Computed values

| Crystal | Symmetry | Theory | Magnetic moment [μB per atom] |
|---|---|---|---|
| O$_3$RhSc | No. 161 | HSE06 hybrid DFT | 0.00 |